Computed values

[r2SCAN+rVV10] cubic YPt3(111)/cubic LaB6(111) junction: separation work = 4.10 J/m2, shortest film–substrate distance = 2.26 Å, contact potential across the interface = 0.504 eV
[r2SCAN+rVV10] hexagonal Nb5N6(0001)/orthorhombic TiGe2(010) junction: separation work = 2.24 J/m2, shortest film–substrate distance = 2.74 Å, contact potential across the interface = -1.09 eV
[r2SCAN+rVV10] Fm-3m TiN(100) on Pnma BaBr2(001), fit 2 (remark: this method failed a lab check: work of separation): separation work = 0.437 J/m2
[r2SCAN+rVV10] P-3m1 NiTe2(0001) on Cmcm CaAg(001), fit 2: separation work = 1.50 J/m2, shortest film–substrate distance = 2.82 Å, contact potential across the interface = 1.53 eV
[r2SCAN+rVV10] orthorhombic FeAl3Si2(100)/tetragonal CdZnTe2(112) [zincblende (110)] junction (remark: this method failed a lab check: work of separation): separation work = 0.748 J/m2
[r2SCAN+rVV10] fcc Ag(111)/fcc Pd(111) junction: separation work = 2.98 J/m2, shortest film–substrate distance = 2.62 Å, contact potential across the interface = -0.812 eV
[r2SCAN+rVV10] orthorhombic SrSi6N8(010)/tetragonal SnO2(100) junction, fit 2: separation work = 2.71 J/m2, shortest film–substrate distance = 1.59 Å, interface dipole = -0.408 eV
[r2SCAN+rVV10] anti-bixbyite Mg3P2(110)/cubic InP(110) junction: separation work = 1.65 J/m2, shortest film–substrate distance = 2.48 Å, interface dipole = -0.601 eV
[r2SCAN+rVV10] monoclinic Lu2SiO5(11-1)/antifluorite Mg2Si(111) junction: separation work = 1.19 J/m2, shortest film–substrate distance = 2.00 Å, interface dipole = -1.42 eV
[r2SCAN+rVV10] orthorhombic Ti3B4(001)/rhombohedral NaHF2(01-12) junction (remark: this method failed a lab check: work of separation): separation work = 0.562 J/m2
[r2SCAN+rVV10] P6/mmm LaZn5(10-10) on I4/mmm In(110): separation work = 1.71 J/m2, shortest film–substrate distance = 2.78 Å, contact potential across the interface = -0.949 eV
[r2SCAN+rVV10] Pmc21 AlGaN2(100) [wurtzite (11-20)] on P-4m2 Si3Ge(112) [diamond structure (110)]: separation work = 2.36 J/m2, shortest film–substrate distance = 1.78 Å, interface dipole = -0.565 eV